Simulation summary

[Y(H₃SiO₄)₂(H₂O)₆]+ in water, dodecahedral, singlet, ligand bound by 2 O, protonated at O ×6; ligand, in any protonation state: silicate by ωB97M-V/SMD//B3LYP-D4 with no outer waters => ligand O–Y Wiberg bond order 0.55, minimum Y–water Wiberg bond order 0.24, maximum Y–OH₂ Wiberg bond index 0.29